{"compound": "AuCu3Sn4", "space_group": "C2/m", "method": "PBEsol", "N(E) within ~0.2 eV of E_F [states/eV per atom]": 0.317}
{"compound": "Rh5TlAl4", "space_group": "P4/mmm", "system": "[100], [001] shear strain component = +2.4%", "method": "r2SCAN", "N(E) within ~0.2 eV of E_F [states/eV per atom]": 0.254, "strain energy E_s [meV/atom]": 1.064, "σ_shear [GPa]": 1.003}
{"compound": "In4C3", "space_group": "R-3m", "system": "uniaxial [11-20] strain of +4.5%", "method": "r2SCAN", "N(E) within ~0.2 eV of E_F [states/eV per atom]": 0.036, "strain energy E_s [meV/atom]": 15.67, "σ_uniaxial (tensile > 0) [GPa]": 6.466}
{"compound": "La2RhPt3Sn4", "space_group": "P-4m2", "method": "r2SCAN", "remark": "doubtful", "N(E) within ~0.2 eV of E_F [states/eV per atom]": 0.571}
{"compound": "BaMg2LaFe", "space_group": "P4/mmm", "system": "-1% biaxial strain in the (001) plane", "method": "TM", "N(E) within ~0.2 eV of E_F [states/eV per atom]": 0.894, "strain energy E_s [meV/atom]": 1.157, "average in-plane stress (σ_xx + σ_yy)/2 (tensile > 0) [GPa]": -0.735}
{"compound": "Mg3Cu4Ga", "space_group": "I4/mmm", "method": "PBEsol+D3(BJ)", "N(E) within ~0.2 eV of E_F [states/eV per atom]": 0.223}
{"compound": "Sc5Cu4Al", "space_group": "P4/mmm", "system": "uniaxial [100] strain of +1.5%", "method": "HSE06", "N(E) within ~0.2 eV of E_F [states/eV per atom]": 0.543, "strain energy E_s [meV/atom]": 1.002, "σ_uniaxial (tensile > 0) [GPa]": 1.195}
{"compound": "TaMo2Se2Te4", "space_group": "P3m1", "method": "LDA", "N(E) within ~0.2 eV of E_F [states/eV per atom]": 0.416}